[LAK on r2SCAN geometries] amorphous In-Zn oxide (In:Zn = 1:2), O atom (bonded to 2 In and 1 Zn; 3.83 Å from the defect) at interstitial H (charge -1; as a hydroxyl; nearest metals Zn at 2.5 Å, In at 2.8 Å, Zn at 2.9 Å, Zn at 3.1 Å and In at 3.1 Å) (remark: such values missed their lab check; a learned potential made the glass; it may ionize in a larger cell; metals trap two of the electrons, and in HSE06 such forms are almost never as stable as charge +1): C_Q (e²qQ/h) of ¹⁷O = 2.82 MHz
[transition-state theory on r2SCAN+rVV10 with PBEsol's prefactor] isolated Zr adatom at the A-type step (square microfacet) of Rh(111) (remark: this method missed its lab check on barriers; the slab's magnetism may be an artefact): hopping rate per path along the step edge, at its foot, at 25 °C = 1.5e+06 s⁻¹, hopping rate per path along the step edge, at its foot, at 100 °C = 2.8e+07 s⁻¹, hopping rate per path along the step edge, at its foot, at 250 °C = 7.5e+08 s⁻¹, hopping rate per path along the step edge, at its foot, at 400 °C = 4.7e+09 s⁻¹
[DD-r2SCAN] Si2N2O [Cmc21], Ti on Si's site, net spin 1 μB at charge -1 and 2 μB at charge -2 (remark: one charge is never the lowest (negative U)): (-1/-2) charge transition level above the VBM = 7.28 eV, (-1/-2) charge transition level below the CBM = 0.77 eV
[DD-r2SCAN] α-quartz O₂Si, C atom occupying a Si lattice site neighboring an O monovacancy (C_{Si}–V_{O}), μ_tot(q = -2) = 0 μB, μ_tot(q = -3) = 1 μB, q = -2 in a metastable atomic configuration (remark: it has rearranged away from the named sites; an unsure charge correction; other motions may carry the capture; one vibration describes it poorly; from an extrapolated curve; such barriers missed their lab check, and real ones can be far lower): non-radiative hole-capture barrier by Marcus theory, starting from charge state -3 = 2.05 eV
[r²SCAN] amorphous In-Ga-O with In:Ga = 1:5, Ga atom (bonded to 4 O; 3.91 Å from the defect) at an O vacancy (charge +2; the missing O was bonded to 1 In and 2 Ga; nearest metals Ga at 2.5 Å, In at 2.7 Å, In at 3.4 Å, Ga at 3.6 Å and Ga at 3.7 Å) (remark: not checked against measurements; a learned potential made the glass; includes a lasting rearrangement of the glass; without the cell's charged background, about 0.2 eV higher per unit of positive charge; with the core hole its sign may differ): Ga 1s binding energy shift without final-state effects, relative to the Ga average in the defect-free film = -0.15 eV, Ga 1s binding energy shift in the initial-state approximation, relative to the same atom without the defect = -0.24 eV
[RPBE//rev-vdW-DF2] C₂H₅-precovered Ru(0001) (5.9 C₂H₅ per nm²) with adsorbed NH₂, slab cell with a surface area of 1.02 nm² (remark: the same calculation in rev-vdW-DF2 missed its lab check on clean surfaces): formation energy referenced to gas-phase NH₃ and H₂ = 0.72 eV, E_ads − E_ads(clean surface), positive if weaker = 0.90 eV
[LAK on r2SCAN geometries] amorphous multicomponent oxide with In, Ga and Zn cations in a mole ratio of 5:1:3, In atom (bonded to 5 O; 3.94 Å from the defect) at an O vacancy holding one H (charge -1; as H on metal; the missing O was bonded to 4 In; nearest metals In at 1.8 Å, In at 1.9 Å, In at 2.1 Å, In at 2.8 Å and Ga at 3.7 Å) (remark: such values missed their lab check, which had only other elements; a learned potential made the glass; it may ionize in a larger cell; metals trap two of the electrons, and in HSE06 such forms are almost never as stable as charge +1): C_Q(¹¹⁵In) = -312 MHz
[r²SCAN] m-HfO₂, Ba atom occupying a Hf lattice site neighboring a S atom occupying an O lattice site (Ba_{Hf}–S_{O}), defect charge +2, O site with CN = 3, host d(O–Hf) = 2.04–2.14 Å: Bader charge on a single O atom at 3.3 Å from the defect centre = -1.34 e, Bader charge on a single O atom at 3.4 Å from the defect centre = -1.32 e, Bader charge on a single Hf atom at 3.6 Å from the defect centre = 2.59 e, Bader charge on a single Hf atom at 3.7 Å from the defect centre = 2.59 e, Bader charge on a single O atom at 3.8 Å from the defect centre = -1.32 e, average Bader charge of 2 O atoms 4.1 Å from the defect center = -1.26 e
[r2SCAN with semicore states] a-Ga₂O₃, Ga atom (bonded to 5 O at 1.85 to 2.04 Å), defect-free quenched configuration #6 (remark: such values missed their lab check; a learned potential made the glass; the sign means little, as η is near 1): quadrupole interaction constant C_Q of the ⁷¹Ga nucleus = -33.6 MHz
[GGA-PBEsol] wurtzite GaN co-doped with Mg (25% of cation sites) and Ge (25% of cation sites), no applied stress, one quasirandom Ga₂₄Mg₁₂Ge₁₂N₄₈ supercell, single-domain homogeneous reversal by way of the h-BN-type structure (remark: not checked against measurements): polarization reversal barrier = 351.0 meV per formula unit, end-point energy difference of the switching path (final minus initial) at fixed dopant arrangement = 14.9 meV per formula unit, ferroelectric polarization P_s along c, half of the total reversal 2P_s = 129.5 μC/cm2
[rev-vdW-DF2] the transition state for diffusion of N into the ferromagnetic Co(0001) surface, the most weakly bound atom of an adsorbed layer of 10.5 N atoms/nm² (5 per cell), with the others left on the surface, between its most stable site up to 2.15 Å deep and that 2.15 to 4.3 Å deep: frequency ν of the softer of the two N vibrations perpendicular to the diffusion path, host held fixed = 725 cm⁻¹, frequency ν of the stiffer of the two N vibrations perpendicular to the diffusion path, host held fixed = 742 cm⁻¹
[rev-vdW-DF2] reaction Co(CO)₃(NO)* → Co(CO)₃* + NO* on Al/Co-terminated CoAl(110) precovered with 4.4 H per nm², slab cell with a surface area of 0.91 nm² (remark: this method missed its lab check on clean surfaces' barriers; the program warned about an electronic state; the clean surface's value is doubtful): transition-state energy relative to that on the clean surface, both referenced to the gas phase = 0.63 eV